Simulation summary

[MACE-MPA-0 (machine-learned potential)] Na3Au2Br (P4/mmm) (remark: without LO-TO splitting): highest Γ-point phonon frequency = 182 cm-1
[DFT (LDA)] NaSnP (R3m): electron effective mass = 0.25 m_0
[r2SCAN+rVV10] Y3InN (Pm-3m): calculated E_gap = 0.00 eV
[DFT-PBEsol] Pt3ZnGa2 (P4/mmm): mean density of states in a window of roughly ±0.2 eV centred on EF = 0.293 states/eV per atom, stiffness matrix element C11 = 209.9 GPa, stiffness matrix element C12 = 217.4 GPa, stiffness matrix element C13 = 136.9 GPa, stiffness matrix element C33 = 357.5 GPa, stiffness matrix element C44 = 32.95 GPa
[hybrid DFT (HSE06)] Zr2PdAuCu2In2 (P-4m2): formation energy per atom = -0.53 eV atom⁻¹
[EAM (force field)] Au5Cu4 (I4/mmm) (remark: doubtful: it relaxed to a cell whose proportions differ from the given one's by over 8%): Voigt–Reuss–Hill shear modulus = 34.52 GPa, modulus of elasticity (Hill average) = 95.80 GPa, stiffness matrix element C11 = 205.1 GPa, stiffness matrix element C12 = 96.14 GPa, stiffness matrix element C13 = 130.3 GPa, stiffness matrix element C33 = 157.8 GPa
[HSE06+BSE] tetragonal SrHfO3 (I4/mcm), +3% biaxial strain in the (100) plane: RI at 589 nm (incl. excitons) = 2.135
[LDA+U] ZnIn2TiO6 (R3): volume = 11.2 Å3/atom